Computed values

Calculations on a neutral Br vacancy (next to 1 Ca and 2 Pb) in a sheet of Ca2PbBr6 (27-atom cell) with DFT-LDA yield a computed largest energy gap near the Fermi level of 2.129 eV and a computed energy of the lowest unoccupied state relative to the highest occupied state of 0.227 eV.
With HSE03, we obtain for Y2Zn2In (P4/mbm) a density of electronic states g(E) within roughly 0.4 eV on either side of the Fermi level of 0.606 states/eV per atom.
With r2SCAN meta-GGA, we obtain for a (010)-cut slab of BaSr2FeO5 (about 12 Å thick, orientation given in the ordered crystal's axes, with selenium in place of the outermost oxygen) a max. atomic spin moment ms of 3.912 μ_B.
With r2SCAN meta-GGA, we obtain for a neutral Al(Cu) center in YCu3Al2 (P6/mmm) (supercell size: 54 atoms) a density of electronic states g(E) within roughly 0.4 eV on either side of the Fermi level of 0.390 states/eV per atom.
Calculations on a neutral Ni(Pd) center in WPdNi4 (F-43m) (supercell size: 24 atoms) with HSE06 hybrid DFT yield a density of electronic states g(E) within roughly 0.4 eV on either side of the Fermi level of 0.562 states/eV per atom.
Calculations on HfZrMoIr (F-43m) with HSE06 hybrid DFT yield a density of electronic states g(E) within roughly 0.4 eV on either side of the Fermi level of 0.613 states/eV per atom.
With DFT (PBEsol), we obtain for a (100) slab of Al3PAs2 (Cmc2_1) (11.9 Å thin film) a conduction band minimum below the vacuum level of 4.0 eV.
With optPBE-vdW, we obtain for SnTiS2Te2 (Imm2) a cell volume per atom of 29 Å3/atom.
Calculations on Au6Cu7 (R-3m) with r2SCAN meta-GGA yield a cell volume per atom of 14 Å3/atom.
Calculations on a Si(As) center in Cu2AsO4 (I4_1/amd) (on 1 of 4 sublattice sites) with DFT (PBEsol) yield an energy of substitution of -4.3 eV.
With rev-vdW-DF2, we obtain for a two-dimensional (2D) nanosheet of CaPS3 (C2/m) (2-layer stack) a valence band maximum below the vacuum level of 7.0 eV.
With r2SCAN meta-GGA, we obtain for Nb3VW3 (Cm) (remark: doubtful: it includes the strain energy of another functional's geometry) an E_mix (ref. V4W3 and Nb4W3, both R-3m) of 24.22 meV per atom.